Simulation summary

## columbite Nb<sub>2</sub>CoO<sub>6</sub>, 600 K
r2SCAN+U results
frequency ω at which the normalized cumulative κ<sub>L</sub> reaches 50%: 70 1/cm
frequency ω at which the normalized cumulative κ<sub>L</sub> reaches 90%: 226 1/cm

## SnMnO<sub>4</sub> (space group Cmmm), 600 K
r2SCAN+U results
frequency ω at which the normalized cumulative κ<sub>L</sub> reaches 50%: 117 1/cm
frequency ω at which the normalized cumulative κ<sub>L</sub> reaches 90%: 298 1/cm